At the AM05 level, TiHfCN (space group R3m, No. 160) shows an electronic DOS in a window of about ±0.2 eV centered on the Fermi energy of 0.297 states/eV per atom and a mean Fermi velocity ⟨vF⟩ of 6.679 10⁵ m/s.